First-principles data

We ran ωB97X-D3(BJ) on gaseous Ru(SiH3)2(CH3)Cp(CO) and found that its dipole moment is 4.12 D.

We ran scalar-relativistic LDA on an isolated system of one neutral manganese atom and one neutral zirconium atom (lowest state found, head-on (180° c.m. scattering), c.m. energies) (remark: not checked against measurements) and found that its distance of closest approach (at 1 eV) is 1.464 Å, its distance of closest approach (at 3 eV) is 1.424 Å, its distance of closest approach (at 10 eV) is 1.330 Å, its distance of closest approach (at 30 eV) is 1.188 Å, its distance of closest approach (at 100 eV) is 0.986 Å and its distance of closest approach (at 300 eV) is 0.793 Å.